compound & space group & system & experiment & theory & E_vac − E_VBM [eV] \\
\hline
monoclinic PdNa2O3(131) surface & No. 12 & top layer O, then Na2PdO, from the bulk band edges & - & r²SCAN & 4.8 \\
SrFe3(P2O7)2 & P21/c & (100) surface, ending in half a plane of FeO2 over O, from the bulk band edges & - & r2SCAN+U & 6.5 \\
orthorhombic RhScZnO4(110) surface & No. 74 & top layer half a layer of Zn, then 2 O, from the bulk band edges & - & HSE06 & 5.3 \\
rhombohedral AlLaH6(10-10) surface & No. 166 & top layer H, then 2 H and LaAl, from the bulk band edges & - & r²SCAN & 6.1 \\
cubic tripotassium antimonide(110) surface & No. 225 & top layer K3Sb, then K3Sb, from the bulk band edges & K3Sb (phase not stated): ionisation energy 2.6 eV (film, effective photoemission threshold of photocathode) & HSE06 & 3.2 \\
triclinic Os3MnLa5O16(010) surface & No. 2 & top layer O, then O, O, La, LaOs, La, O, O, 2 O, O, 2 O and Os, from the bulk band edges & - & r2SCAN+U & 4.1 \\
Y3TaO7 & C2221 & (110) surface, ending in O over 2 O, from the bulk band edges & - & r²SCAN & 6.3 \\
MgZnSi2P4 & I-4 & (101) surface, ending in half a plane of P over Zn, from the bulk band edges & - & r²SCAN & 6.1 \\
C4H6Mn2O6 & P21/c & (010) surface, ending in H2O over O, from the bulk band edges & - & r2SCAN+U+rVV10 & 4.9 \\
hexagonal Sr3BO3As(10-11) surface & No. 194 & top layer half a layer of As, then Sr, from the bulk band edges & - & HSE06 & 3.5 \\
rutile magnesium difluoride(100) surface & - & top layer F, then Mg, from the bulk band edges & - & HSE06 & 11.6 \\
tetragonal Ca4P2Te(110) surface & No. 122 & top layer half a layer of Te, then Ca, from the bulk band edges & - & HSE06 & 4.3 \\